Computed values

PBEsol run on Mg2K2AsSb [P4mm, no. 99] finished: cell volume per atom = 28.8 Å³ per atom
PBEsol run on Nb2V2CN3 [P3m1] finished: lowest zone-centre optic mode frequency (negative when imaginary) = 102.5 cm-1
r²SCAN run on LaSrSi4 [I-4m2, no. 119], (100) face, 8.7 Å film finished: calculated E_gap = 0.00 eV
N12 run on β-lead dioxide [P42/mnm, no. 136], (100) face, 12.5 Å film finished: electron affinity χ = 7.34 eV
r²SCAN run on CaLa2RhS5O [P1] finished: average S nearest-neighbor distance = 2.395 Å
WC run on Ag2Mo5 [I4/mmm, no. 139], substitutional zinc impurity at the silver site, 10% Zn (remark: doubtful: the cells may differ in a second way, such as a distortion that only some of them made, so their differences needn't come from the stated change) finished: DOS near EF (about ±0.4 eV) = 0.763 states/eV per atom
MACE-MPA-0 (machine-learned potential) run on ordered InAs0.4Sb0.6 [C2/m, no. 12] finished: cell volume per atom = 26.6 Å³ per atom
r²SCAN run on BiSn2AgNi3 [Cm, no. 8], (010) face, 6.3 Å film finished: mean distance to the closest neighbouring atom = 2.547 Å, slab thickness between the outermost nuclei = 4.359 Å, smallest interatomic separation = 2.451 Å
MS-PBEl run on Au4Nb [I4/m, no. 87], (110) face, 13.5 Å film finished: DOS near EF (about ±0.2 eV) = 0.545 states/eV per atom
HSE06 run on AlCu2Ta [P4/mmm, no. 123], (110) face, 8.1 Å film finished: calculated E_gap = 0.00 eV
HSE06 run on AgPt5Ca6 [Cmmm, no. 65] finished: calculated E_gap = 0.00 eV
r2SCAN+SOC run on AgAu3 [I4/mmm, no. 139], (100) face, 4.1 Å film (remark: doubtful) finished: work function Φ = 4.99 eV
r2SCAN+SOC run on Ta2Hf2C3 [R3m, no. 160], neutral hafnium self-interstitial, 28-atom cell (remark: doubtful: the average over energy may be far from the value at the Fermi level itself, and can even change the other way) finished: DOS near EF (about ±0.4 eV) = 0.391 states/eV per atom
PBEsol run on Sr4PSe2 [P21/m, no. 11], substitutional antimony impurity at the phosphorus site, 1 in 4 finished: DOS near EF (about ±0.4 eV) = 0.475 states/eV per atom
PBEsol run on Y8CSe3S4 [R-3m, no. 166], neutral sulfur-on-selenium antisite defect, 32-atom cell finished: DOS near EF (about ±0.4 eV) = 0.348 states/eV per atom
HSE06 run on Sn2ZnNiPt2La3 [Amm2, no. 38], (010) face, 19.4 Å film finished: calculated E_gap = 0.00 eV
PBEsol run on MgH6Cu3O6Cl2 [P-3m1, no. 164], neutral lithium at an interstitial site, 36-atom cell finished: calculated widest gap in the density of states around EF = 1.563 eV, calculated gap between the highest occupied and lowest unoccupied levels = 0.000 eV
HSE06 run on SnGe4Si7 [Cm, no. 8] finished: calculated E_gap = 0.79 eV
r²SCAN run on DyAg2In [Fm-3m] finished: DOS near EF (about ±0.4 eV) = 1.363 states/eV per atom, spin polarization around the Fermi energy = -73.38 %, largest on-site spin moment = 4.650 μ_B
rVV10 run on Sn3GeS3Se5 [P3m1, no. 156], neutral selenium-site vacancy (site 3 of 5), 48-atom cell finished: calculated gap between the highest occupied and lowest unoccupied levels = 0.000 eV
r2SCAN+D3(BJ)-ATM run on Pt3MgO8 [R-3m, no. 166], neutral platinum-on-magnesium antisite defect, 48-atom cell finished: total spin moment ms of the cell = 2.003 μ_B, largest on-site spin moment = 0.094 μ_B
HSE06 run on Cs2PdSb2 [Cmcm] finished: unit-cell edge length a = 7.756 Å, b = 15.18 Å, c lattice constant = 6.872 Å, crystallographic density Dx = 5.056 g/cm^3, mean distance to the closest neighbouring atom = 3.084 Å, smallest interatomic separation = 2.670 Å
PET-OMat-S (machine-learned potential) run on W8PbTa7 [C2/m, no. 12], close pair finished: defect pairing energy (negative when pairing is favourable) = -0.103 eV
HSE06 run on CuGa2AsTe2, (100) film, about 10 Å thick (on the ordered crystal's own axes), with Sb for the outermost As finished: calculated minimum direct band gap = 0.377 eV
MN15 run on ordered ZnS0.625Se0.375 [R3m, no. 160], neutral selenium-site vacancy (site 3 of 3), 48-atom cell finished: calculated widest gap in the density of states around EF = 3.744 eV, calculated gap between the highest occupied and lowest unoccupied levels = 3.744 eV
HISS run on Ir5Mo4Mg [P4/mmm, no. 123], (110) face, 7.8 Å film (remark: doubtful: it includes the strain energy of another functional's geometry) finished: surface energy γ = 3.32 J m-2
HSE06 run on WPd3Cu2 [P4/mmm], Co substituting for Cu, 1 in 8 finished: substitution energy = -0.32 eV
HSE03 run on Ta2CuAl5 [P4/mmm], neutral Al vacancy (next to 8 Al and 4 Ta), 32-atom cell finished: DOS near EF (about ±0.4 eV) = 0.553 states/eV per atom
HSE06 run on ordered Sn0.25Si0.75 [P3m1, no. 156] finished: DOS near EF (about ±0.4 eV) = 0.048 states/eV per atom
HSE06 run on Ga3In3N4As2 [Cm, no. 8], neutral gallium-on-indium antisite defect (next to 1 N), 36-atom cell, from the pure elements (remark: doubtful: it includes the strain energy of another functional's geometry) finished: formation energy = -1.06 eV
PBEsol run on MoPt5 [P-62m], (10-10) surface, 12.4 Å film finished: surface energy γ = 2.29 J m-2
HSE06+D3(BJ) run on AsP [P21/m, no. 11], 2D form, 3 layers finished: ionisation energy = 5.41 eV